## sapphire (alumina), C_Al center, charge +3, spin 1, about C1 symmetry, nucleus: O with 4 Al at 1.87 to 2.06 Å, 2.44 Å from the atom with the most spin
HSE06 hybrid DFT results
remark: the sign means little, as η is near 1
eQV_zz/h at the ¹⁷O nucleus: -1.11 MHz
η_Q: 0.95